{"compound": "Ti at the Σ9 (221)[1-10] symmetric tilt grain boundary in fcc Rh", "system": "substituting for Rh, 4.62 solute atoms per nm²", "method": "r2SCAN", "minimum Ti–Rh separation [Å]": 2.63, "minimum Ti-Ti distance [Å]": 2.69, "Bader charge of the Ti solute [e]": 1.45, "solute-induced expansion normal to the boundary (relative to the clean boundary) [Å]": 0.03}
{"compound": "CoCp(CO)2 adsorbed on dried amorphous SiO2, with strained, exposed Si and 1.4 free OH per nm²", "system": "coverage 0.69 per nm², reacted: its Co on 1 Si, 1 of its C on 1 O, inserted into a surface bond, and in the surface 1 Si-O bond opened", "method": "rev-vdW-DF2//r2SCAN+rVV10", "remark": "the same calculation in r2SCAN+rVV10 missed its lab check; one small patch, and a learned potential made the glass; the surface is metastable, as it has a lower form; other products may be lower", "reactive adsorption energy relative to the gas-phase molecule (negative = exothermic) [eV]": -1.14}
{"compound": "GaN capped with Si3N4 on its polar surfaces", "system": "N atom (bonded to 3 Si at 1.72 to 1.75 Å; 3.2 Å from the defect's centre; 3.3 Å into the amorphous Si3N4 from the interface at the Ga face (0001) of GaN) at an N vacancy (charge +1; 3.7 Å into the amorphous Si3N4 from the interface at the Ga face (0001) of GaN) in a stack", "method": "r2SCAN ΔSCF on HSE06 geometries", "remark": "atoms' shifts narrowly missed their lab check; one small model of the interface; includes a wider rearrangement of the stack; includes this model's interface dipole", "N 1s XPS peak shift towards higher binding energy from the mean peak position inside defect-free GaN [eV]": 0.16}
{"compound": "bare Ru(0001) surface", "system": "reaction Ru(EtCp)2 → C14H17Ru* + H* (by C-H scission; Ru(EtCp)2 = bis(ethylcyclopentadienyl)ruthenium) at a full inhibitor layer of 1-hexyne (bound by BuCCH → C6H9* + ½ H2; 6.3 per nm²), less one molecule per cell,, lateral cell area: 1.57 nm²", "method": "r2SCAN+rVV10", "remark": "not checked against measurements", "apparent barrier (transition state vs. separated reactants) [eV]": 2.01, "barrier height measured from the adsorbed state [eV]": 2.65, "ETS(inhibited) − ETS(uninhibited), each at its best site [eV]": 4.30, "reaction energy from the separated reactants to the adsorbed products [eV]": 1.79}